DFT results

With AM05, we obtain for TiNbN2 (P4/mmm) (+1.6% uniaxial strain along [001]) (remark: doubtful: the k-mesh, or the interpolation on it, may be too coarse) a density of states within about 0.2 eV of the Fermi level of 0.469 states/eV per atom and a mean Fermi velocity of 7.552 10⁵ m/s.
With PBE, we obtain for In2AlGaP3As (Pmm2, no. 25) (at 2 GPa) (remark: doubtful) a mean electronic relative permittivity of 10.64 and a long-wavelength refractive index (mean over directions) of 3.262.
With WC+SOC, we obtain for RuSe2 (P42/mnm, no. 136) a density of states within about 0.2 eV of the Fermi level of 0.465 states/eV per atom.
Calculations on Li2NbSe2 (P-4m2, no. 115) (+1.6% biaxial strain in the (001) plane) with BLYP yield a volume of 22.4 Å³/atom.
With PBEsol, we obtain for SnGe3Si2N8 (Pm, no. 6) (-1.5% uniaxial strain along [100]) a volume of 12.1 Å³/atom.
With PBE, we obtain for ZrSi2N4 (I-42d) a density of 4.498 g/cm³, a mean distance to the nearest neighbour of 1.803 Å, a lattice constant a of 7.154 Å, a lattice constant c of 5.870 Å and a mean distance from the Zr site to its 4 nearest neighbours of 2.131 Å.
With HSE06+D3(BJ), we obtain for Zn4Te3Se (P-43m) a calculated band gap of 2.19 eV.
Calculations on CaMnSe3 (I4/m, no. 87) with vdW-DF-cx (remark: not the ground state; doubtful: it includes the strain energy of another functional's geometry) yield an energy of formation of -0.96 eV/atom.
Calculations on MgZnH3F (Amm2, no. 38) with r2SCAN yield an energy of formation of -0.83 eV/atom.
Calculations on orthorhombic CrVO4 (Cmcm) with SCAN (remark: doubtful) yield a hole mass (harmonic mean over directions) of 2.099 m_e.
Calculations on Ba2SrSn3O9 (P4/mmm, no. 123) (-3% biaxial strain in the (001) plane) with PBEsol yield a lattice constant a of 3.981 Å, a lattice constant c of 12.55 Å, a density of 7.201 g/cm³, a mean distance to the nearest neighbour of 2.176 Å, a shortest distance from Ba to its first shell of neighbours of 2.815 Å and a longest distance from Ba to its first shell of neighbours of 2.916 Å.
With HSEsol, we obtain for WMoO6 (Cmmm) (at 15 GPa) a calculated band gap of 1.26 eV.
Calculations on Pb2ZrRuO6 (P4/mmm, no. 123) with MACE-MPA-0 (machine-learned potential) yield a volume of 14.0 Å³/atom.
Calculations on ScB5P6 (P-62m, no. 189) (on the lattice of AlB5P6) with LDA (remark: doubtful) yield a density of states within about 0.4 eV of the Fermi level of 0.127 states/eV per atom.
Calculations on quaternary Heusler VMnCoAl (F-43m) with SevenNet-0 (machine-learned potential) yield a shear modulus (Hill average) of 25.52 GPa, a Young's modulus (Hill average) of 72.91 GPa, an elastic constant C11 of 226.3 GPa, an elastic constant C12 of 142.8 GPa, an elastic constant C44 of 18.15 GPa and a Poisson's ratio (Hill average) of 0.429.
Calculations on Ag5NS4Cl2 (Amm2, no. 38) with PBE yield a volume of 20.5 Å³/atom.